monoclinic HfO₂ in No. 14, Re dopant on a Hf site, spin magnetic moments of 1 and 2 μB in charge states +2 and +1, respectively / r2SCAN (remark: this method missed its lab check) / transition level above valence band (+2/+1): 1.29 eV / transition level below conduction band (+2/+1): 3.29 eV